DFT results

With HSE06, we obtain for a Cd_In center (site 3 of 3) in InAlPSb (Pmm2) (substituted fraction x = 1/6) (remark: doubtful) a net spin magnetisation per cell of 0.000 μB and a max. atomic spin moment ms of 0.000 μB.
Calculations on the (001) surface of WAlO4 (P21/c) (10.0 Å film) with LDA yield an electronic density of states near the Fermi level (within about 0.2 eV) of 0.445 states/eV per atom.
Calculations on a S_O center (next to 1 Nb) in Li2TaNbO6 (Pmm2) (substituted fraction x = 1/18) with HSE06 (remark: doubtful: it includes the strain energy of another functional's geometry) yield a substitutional energy of 3.5 eV.
With PBEsol, we obtain for Sc3CoIn2 (P4/mmm) an electronic density of states near the Fermi level (within about 0.2 eV) of 0.587 states/eV per atom, a spin polarization near EF of -6.51 % and a max. atomic spin moment ms of 0.701 μB.
Calculations on Sr3LaRuZnO8 (Amm2) with HSE06 yield an E_f of -2.4 eV per atom.
With HSE06, we obtain for an Au_Mg center (site 1 of 2) in Mg2Cd6S3Se5 (Cm) (substituted fraction x = 1/4) (remark: doubtful: a hybrid seldom loses a moment, so this one has probably kept a false state from its start) a computed widest gap in the density of states around EF of 1.552 eV, a computed HOMO-LUMO gap of 0.000 eV, a net spin magnetisation per cell of 0.000 μB and a max. atomic spin moment ms of 0.000 μB.
Calculations on a two-dimensional (2D) nanosheet of ZrTiSe2Te2 (P2/m) (2-layer stack) with rVV10 yield an energy of cleavage of 0.4 J m-2.
With r2SCAN+rVV10, we obtain for Ni2AuSn2 (P3m1) an electronic density of states near the Fermi level (within about 0.2 eV) of 0.373 states/eV per atom.
Calculations on DyNi2Si2 (I4/mmm) with MVS yield a magnetization M of 1.0 Bohr magnetons per atom.
With BLYP, we obtain for the CaYCuTe3(010) surface (P21/m) (4.2 Å thick film) a computed lowest direct band-gap energy E_dir of 1.612 eV.
Calculations on Si substituting for As (site 1 of 2) in In3PAsSb (Pm) (1 in 4) with PBEsol yield a substitutional energy of 1.2 eV.
Calculations on Pt substituting for V in Zn3V2O8 (Cmce) (1 in 4) with PBEsol+SOC yield a net spin magnetisation per cell of 0.955 μB, a max. atomic spin moment ms of 0.397 μB and a magnitude of the largest atomic orbital magnetic moment of 0.244 μB.
Calculations on a Cu_Al center (site 2 of 2) in Al4Zr2C5 (C2/m) (substituted fraction x = 1/12) with PET-OMat-S (machine-learned potential) yield a substitutional energy of 2.7 eV.
Calculations on MoSi3C4 (Pmm2) with LDA yield an electronic density of states near the Fermi level (within about 0.4 eV) of 0.305 states/eV per atom, a VRH shear modulus G of 120.4 GPa, a Young's modulus E in the Hill approximation of 307.0 GPa and a Voigt-Reuss-Hill Poisson ratio ν_VRH of 0.275.
With vdW-DF-cx, we obtain for an Al_Zn center in ZnN6 (P1) (substituted fraction x = 1/4) (remark: doubtful: it includes the strain energy of another functional's geometry) a substitutional energy of -0.8 eV.
With HSE06, we obtain for the PdAgS4(010) surface (P2/c) (7.7 Å thick film) an electronic density of states near the Fermi level (within about 0.2 eV) of 0.408 states/eV per atom.